gaseous MoHF5⁻ (doublet, anion of: pentafluorohydridomolybdenum) was studied in ωB97X-D3(BJ), where its Hirshfeld charge on the Mo atom equals 0.76 e, its Hirshfeld charge on the H atom equals -0.16 e, its least positive Hirshfeld charge on one F atom equals -0.36 e, its most positive Hirshfeld charge on one F atom equals -0.28 e, its Hirshfeld spin population on the Mo atom equals 0.83 and its Hirshfeld spin population on the H atom equals 0.00.
Within ωB97X-D3(BJ), gaseous MoF(NH2)⁺ (quartet, cation of: amidofluoromolybdenum) is found to have a Hirshfeld charge on the Mo atom of 1.04 e, a Hirshfeld charge on the F atom of -0.18 e, a Hirshfeld charge on the amido ligand of 0.14 e, a Hirshfeld spin population on the Mo atom of 2.93, a Hirshfeld spin population on the F atom of 0.10 and a Hirshfeld spin population on the amido ligand of -0.02.
Within ωB97X-D3(BJ), gaseous Mo(NtBu)2Br⁻ (singlet, anion of: bromobis(tert-butylimido)molybdenum) is found to have a Hirshfeld charge on the Mo atom of 0.30 e, a Hirshfeld charge on each tert-butylimido ligand of -0.45 e and a Hirshfeld charge on the Br atom of -0.41 e.
gaseous MoMeCl4⁻ (triplet, anion of: tetrachloro(methyl)molybdenum) was studied in ωB97X-D3(BJ), where its Hirshfeld charge on the Mo atom equals 0.52 e, its Hirshfeld charge on the methyl ligand equals -0.18 e, its least positive Hirshfeld charge on one Cl atom equals -0.39 e, its most positive Hirshfeld charge on one Cl atom equals -0.28 e, its Hirshfeld spin population on the Mo atom equals 1.67 and its Hirshfeld spin population on the methyl ligand equals 0.01.
Within ωB97X-D3(BJ), gaseous MoSF3 (name: trifluorosulfidomolybdenum) is found to have a Hirshfeld charge on the Mo atom of 0.88 e, a Hirshfeld charge on the S atom of -0.18 e, a Hirshfeld charge on each F atom of -0.23 e, a Hirshfeld spin population on the Mo atom of 0.77, a Hirshfeld spin population on the S atom of 0.08 and a Hirshfeld spin population on each F atom of 0.04.
Within ωB97X-D3(BJ), gaseous Mo(cod)(CO)⁻ (doublet, anion of: carbonyl(1,5-cyclooctadiene)molybdenum) is found to have a Hirshfeld charge on the Mo atom of 0.33 e, a Hirshfeld charge on the 1,5-cyclooctadiene ligand of -0.97 e, a Hirshfeld charge on the carbonyl ligand of -0.36 e, a Hirshfeld spin population on the Mo atom of 0.83, a Hirshfeld spin population on the 1,5-cyclooctadiene ligand of 0.09 and a Hirshfeld spin population on the carbonyl ligand of 0.08.
gaseous MoO(OH)2⁺ (doublet, cation of: dihydroxooxomolybdenum) was studied in ωB97X-D3(BJ), where its Hirshfeld charge on the Mo atom equals 1.20 e, its Hirshfeld charge on the lone O on the central Mo equals -0.20 e, its Hirshfeld charge on each hydroxo ligand equals 0.00 e, its Hirshfeld spin population on the Mo atom equals 0.93, its Hirshfeld spin population on the lone O on the central Mo equals 0.01 and its Hirshfeld spin population on each hydroxo ligand equals 0.03.
gaseous MoOF4⁺ (doublet, cation of: tetrafluorooxomolybdenum) was studied in ωB97X-D3(BJ), where its Hirshfeld charge on the Mo atom equals 1.30 e, its Hirshfeld charge on the O atom equals -0.12 e, its least positive Hirshfeld charge on one F atom equals -0.10 e, its most positive Hirshfeld charge on one F atom equals 0.13 e, its Hirshfeld spin population on the Mo atom equals 0.01 and its Hirshfeld spin population on the O atom equals 0.00.
Within ωB97X-D3(BJ), gaseous MoCp2(OMe)2⁺ (doublet, cation of: bis(cyclopentadienyl)dimethoxomolybdenum) is found to have a Hirshfeld charge on the Mo atom of 0.75 e, a Hirshfeld charge on each cyclopentadienyl ligand of 0.28 e, a least positive Hirshfeld charge on one methoxo ligand of -0.16 e, a most positive Hirshfeld charge on one methoxo ligand of -0.15 e, a Hirshfeld spin population on the Mo atom of 0.72 and a Hirshfeld spin population on each cyclopentadienyl ligand of 0.03.
Within ωB97X-D3(BJ), gaseous Mo(C6H6)(CO)2⁺ (doublet, cation of: (benzene)dicarbonylmolybdenum) is found to have a Hirshfeld charge on the Mo atom of 0.48 e, a Hirshfeld charge on the benzene ligand of 0.40 e, a Hirshfeld charge on each carbonyl ligand of 0.06 e, a Hirshfeld spin population on the Mo atom of 0.80, a Hirshfeld spin population on the benzene ligand of 0.14 and a Hirshfeld spin population on each carbonyl ligand of 0.03.
Within ωB97X-D3(BJ), gaseous MoMe5⁻ (triplet, anion of: pentamethylmolybdenum) is found to have a Hirshfeld charge on the Mo atom of 0.58 e, a least positive Hirshfeld charge on one methyl ligand of -0.41 e, a most positive Hirshfeld charge on one methyl ligand of -0.25 e, a Hirshfeld spin population on the Mo atom of 1.77, a lowest Hirshfeld spin population on one methyl ligand of 0.03 and a highest Hirshfeld spin population on one methyl ligand of 0.07.
gaseous MoCpCl(CO)2⁻ (doublet, anion of: dicarbonylchloro(cyclopentadienyl)molybdenum) was studied in ωB97X-D3(BJ), where its Hirshfeld charge on the Mo atom equals 0.32 e, its Hirshfeld charge on the cyclopentadienyl ligand equals -0.31 e, its Hirshfeld charge on the Cl atom equals -0.43 e, its Hirshfeld charge on each carbonyl ligand equals -0.29 e, its Hirshfeld spin population on the Mo atom equals 0.64 and its Hirshfeld spin population on the cyclopentadienyl ligand equals 0.10.
gaseous Mo(NtBu)2(NMe2)⁺ (singlet, cation of: bis(tert-butylimido)(dimethylamido)molybdenum) was studied in ωB97X-D3(BJ), where its Hirshfeld charge on the Mo atom equals 0.93 e, its Hirshfeld charge on each tert-butylimido ligand equals -0.02 e and its Hirshfeld charge on the dimethylamido ligand equals 0.10 e.
Within ωB97X-D3(BJ), gaseous Mo(C2H4)(CO)3⁻ (doublet, anion of: tricarbonyl(ethylene)molybdenum) is found to have a Hirshfeld charge on the Mo atom of 0.26 e, a Hirshfeld charge on the ethylene ligand of -0.36 e, a least positive Hirshfeld charge on one carbonyl ligand of -0.32 e, a most positive Hirshfeld charge on one carbonyl ligand of -0.26 e, a Hirshfeld spin population on the Mo atom of 0.35 and a Hirshfeld spin population on the ethylene ligand of 0.29.
gaseous Mo(NCMe)⁺ (sextet, rearranged, cation of: (acetonitrile)molybdenum) was studied in ωB97X-D3(BJ), where its Hirshfeld charge on the Mo atom equals 0.69 e and its Hirshfeld spin population on the Mo atom equals 4.83.
Within ωB97X-D3(BJ), gaseous MoCp2(OH)2⁻ (quartet, rearranged, anion of: bis(cyclopentadienyl)dihydroxomolybdenum) (remark: a ground state's spin is unsure) is found to have a Hirshfeld charge on the Mo atom of 0.59 e and a Hirshfeld spin population on the Mo atom of 2.33.
gaseous MoCl3(OiPr)⁺ (doublet, cation of: trichloro(isopropoxo)molybdenum) was studied in ωB97X-D3(BJ), where its Hirshfeld charge on the Mo atom equals 0.83 e, its least positive Hirshfeld charge on one Cl atom equals -0.03 e, its most positive Hirshfeld charge on one Cl atom equals 0.01 e, its Hirshfeld charge on the isopropoxo ligand equals 0.21 e, its Hirshfeld spin population on the Mo atom equals 0.73 and its lowest Hirshfeld spin population on one Cl atom equals 0.03.
gaseous Mo(OMe)⁻ (quintet, anion of: methoxomolybdenum) was studied in ωB97X-D3(BJ), where its Hirshfeld charge on the Mo atom equals -0.55 e, its Hirshfeld charge on the methoxo ligand equals -0.45 e, its Hirshfeld spin population on the Mo atom equals 3.87 and its Hirshfeld spin population on the methoxo ligand equals 0.14.
gaseous Mo(PMe3)2⁺ (sextet, cation of: bis(trimethylphosphine)molybdenum) was studied in ωB97X-D3(BJ), where its Hirshfeld charge on the Mo atom equals 0.26 e, its Hirshfeld charge on each trimethylphosphine ligand equals 0.37 e, its Hirshfeld spin population on the Mo atom equals 4.64 and its Hirshfeld spin population on each trimethylphosphine ligand equals 0.18.
gaseous MoF5(NH2)⁻ (doublet, anion of: amidopentafluoromolybdenum) was studied in ωB97X-D3(BJ), where its Hirshfeld charge on the Mo atom equals 0.83 e, its least positive Hirshfeld charge on one F atom equals -0.38 e, its most positive Hirshfeld charge on one F atom equals -0.30 e, its Hirshfeld charge on the amido ligand equals -0.18 e, its Hirshfeld spin population on the Mo atom equals 0.82 and its lowest Hirshfeld spin population on one F atom equals 0.00.
gaseous Mo(CO)(CNMe)⁻ (doublet, anion of: carbonyl(methyl isocyanide)molybdenum) was studied in ωB97X-D3(BJ), where its Hirshfeld charge on the Mo atom equals -0.02 e, its Hirshfeld charge on the carbonyl ligand equals -0.47 e, its Hirshfeld charge on the methyl isocyanide ligand equals -0.51 e, its Hirshfeld spin population on the Mo atom equals 1.10, its Hirshfeld spin population on the carbonyl ligand equals -0.05 and its Hirshfeld spin population on the methyl isocyanide ligand equals -0.06.
gaseous MoO2Cl(NH2)⁺ (doublet, cation of: amidochlorodioxomolybdenum) was studied in ωB97X-D3(BJ), where its Hirshfeld charge on the Mo atom equals 1.03 e, its Hirshfeld charge on each O atom equals -0.22 e, its Hirshfeld charge on the Cl atom equals -0.03 e, its Hirshfeld charge on the amido ligand equals 0.43 e, its Hirshfeld spin population on the Mo atom equals -0.02 and its Hirshfeld spin population on each O atom equals 0.03.
gaseous MoCl3(NCMe)2⁺ (triplet, cation of: bis(acetonitrile)trichloromolybdenum) was studied in ωB97X-D3(BJ), where its Hirshfeld charge on the Mo atom equals 0.67 e, its Hirshfeld charge on each Cl atom equals -0.10 e, its Hirshfeld charge on each acetonitrile ligand equals 0.32 e, its Hirshfeld spin population on the Mo atom equals 1.56, its Hirshfeld spin population on each Cl atom equals 0.10 and its Hirshfeld spin population on each acetonitrile ligand equals 0.07.
gaseous MoO2 (name: molybdenum dioxide) was studied in ωB97X-D3(BJ), where its Hirshfeld charge on the Mo atom equals 0.78 e, its Hirshfeld charge on each O atom equals -0.39 e, its Hirshfeld spin population on the Mo atom equals 1.86 and its Hirshfeld spin population on each O atom equals 0.07.